r²SCAN on r²SCAN+rVV10 geometries run on clean W(110), surface W atom (bonded to 10 W, and to Si of the adsorbate; level with the adsorbate-free surface's top heavy atom) beside reacted SiF4 (split into F3Si (on W) and F (on W)), coverage 0.88 per nm² (remark: other products may be lower) finished: atoms-in-molecules (AIM) charge on W in the ground state = 0.01 e, final-state partial charge on W from Bader analysis, including the charge of the core hole = -0.64 e